Simulation summary

- amorphous As2Se3, reaction As-Se + NH3 → As-NH2 + H-Se of one molecule with one As-Se bond, at one 2.41 Å bond picked as typical, with the attacked As bonded to 3 Se, and the leaving Se to 2 As at an angle of 94° to the bond: r²SCAN+rVV10 (remark: barely checked against measurements; a learned potential made the glass; probably about 0.2 eV too low, to judge by coupled cluster on molecules; a higher saddle may lie on the way) transition-state energy relative to the gas-phase molecule and pristine glass 1.42 eV
- amorphous SiOCN (hydrogen content 11 at.%, cell composition Si<sub>40</sub>O<sub>40</sub>N<sub>18</sub>C<sub>10</sub>H<sub>14</sub>), reaction Si-N + H2S → Si-SH + H-N of one molecule with one Si-N bond, for one 1.75 Å bond chosen to give a low-energy product, with 2 O plus 2 N around the Si under attack and 3 Si around the leaving N, at 125° and 126° to the bond: PBE0-D3(BJ) on r²SCAN+rVV10 geometries (remark: barely checked against measurements; the glass is a bond-switching model; probably about 0.2 eV too low, to judge by coupled cluster on molecules) transition-state energy relative to the gas-phase molecule and pristine glass 0.94 eV, barrier to reaction from the molecule's energetically most favourable state beside the bond 1.57 eV
- OH-terminated α-quartz SiO<sub>2</sub>(0001) (geminal silanols, 9.7 OH/nm²), etch step (*O)2SiCl2 + HCl(g) + H2O(g) → (*O)SiCl3 + *OH + H2O(g) (HCl breaking the Si-O back bond, with H2O as the proton's relay), 1.44 nm² surface cell: rev-vdW-DF2//r²SCAN+rVV10 (remark: r2SCAN+rVV10 missed its lab check on barriers; a lower path may exist) transition-state energy relative to the separated reactants 1.16 eV, activation energy of the reverse reaction starting from the adsorbed products 1.17 eV
- a-Si<sub>4</sub>O<sub>5</sub>N<sub>2</sub>, reaction Si-N + HCl → Si-Cl + H-N of one molecule with one Si-N bond, one bond picked for low TS energy, r = 1.75 Å, attacked Si coordination: 2 O + 2 N, leaving N coordination: 3 Si (115°, 129° to the bond): PBE0-D3(BJ) on r²SCAN+rVV10 geometries (remark: barely checked against measurements; a learned potential made the glass; probably about 0.2 eV too low, to judge by coupled cluster on molecules; the attacked bond doesn't fully break) transition-state energy relative to the gas-phase molecule and pristine glass 0.09 eV, barrier to reaction from the molecule's energetically most favourable state beside the bond 0.55 eV
- amorphous SrTiO3, reaction Ti-O + H2 → Ti-H + H-O of one molecule with one Ti-O bond, at one 1.99 Å bond picked as typical, with the attacked Ti bonded to 5 O, and the leaving O to 2 Ti and 2 Sr at angles of 86°, 97° and 101° to the bond: r²SCAN+rVV10 (remark: barely checked against measurements; a learned potential made the glass; other bonds change too; probably about 0.2 eV too low, to judge by coupled cluster on molecules; the search is unsure in glasses with a metal; reducing the cations instead may be far more favourable) transition-state energy relative to the gas-phase molecule and pristine glass 1.76 eV
- amorphous GeSe, reaction Ge-Se + H2 → Ge-H + H-Se of one molecule with one Ge-Se bond, lowest found in a search over such bonds: r²SCAN on r²SCAN+rVV10 geometries (remark: barely checked against measurements; a learned potential made the glass; probably about 0.2 eV too low, to judge by coupled cluster on molecules; a higher saddle may lie on the way) transition-state energy relative to the gas-phase molecule and pristine glass 0.93 eV
- a-GeS<sub>2</sub>, reaction S-S + HCl → S-Cl + H-S of one molecule with one S-S bond, single bond picked as typical, 2.06 Å, attacked S with S/Ge neighbour counts 1/1, leaving S with S/Ge counts 1/1, angle 94° to the bond: PBE0-D3(BJ) on r²SCAN+rVV10 geometries (remark: barely checked against measurements; a learned potential made the glass; probably about 0.2 eV too low, to judge by coupled cluster on molecules) transition-state energy relative to the gas-phase molecule and pristine glass 1.81 eV, barrier to reaction from the molecule's energetically most favourable state beside the bond 2.18 eV
- amorphous GeSe2, reaction Se-Se + CH3OH → Se-OCH3 + H-Se of one molecule with one Se-Se bond, lowest found in a search over such bonds: rev-vdW-DF2 on r²SCAN+rVV10 geometries (remark: barely checked against measurements; a learned potential made the glass; probably about 0.2 eV too low, to judge by coupled cluster on molecules; a higher saddle may lie on the way) transition-state energy relative to the gas-phase molecule and pristine glass 1.24 eV